First-principles data

We ran DFT-PBE on trigonal HfV2C2Si (P3m1, no. 156) (-2.4% biaxial strain in the (0001) plane) and found that its electronic DOS in a window of about ±0.2 eV centered on the Fermi energy is 0.723 states/eV per atom and its average in-plane stress (σxx + σyy)/2 (tensile > 0) is -6.877 GPa.

When monoclinic ordered Sn1.5Ge1.5N4 (Pm, no. 6) (+2.25% biaxial strain in the (100) plane) is calculated with DFT-PBE, the strain energy is 8.198 meV/atom and the average in-plane stress (σxx + σyy)/2 (tensile > 0) is 4.309 GPa.

When a sheet of MnP2GeSe6 is calculated with DFT (LDA), the magnetic moment per atom is 0.5 Bohr magnetons per atom.

We ran DFT-PBE on face-centered cubic Ag and found that its elastic stiffness coefficient c44 is 43.56 GPa. In the lab, it shows a C44 of 43.7 GPa (single crystal, 293 K, isothermal).

We ran MACE-MPA-0 (machine-learned potential) on Zn2SSe (Cm) (-0.5% biaxial strain in the (100) plane) and found that its strain energy is 0.456 meV/atom and its average in-plane stress (σxx + σyy)/2 (tensile > 0) is -0.674 GPa.

We ran PBE0@PBE on InB2N3 (Cmc21) (+1.5% biaxial strain in the (100) plane) and found that its calculated Eg is 2.3 eV.

We ran DFT-PBE on NaLuTi2O6 (Amm2) (at 2.5 GPa) and found that its first-shell Na bond distance (max.) is 2.724 Å and its volume change is -2.123 %.

We ran DFT-PBE on monoclinic Zr2TiPtSi4 (Pm, no. 6) (+2% biaxial strain in the (001) plane) and found that its volume per atom is 17 A^3/atom.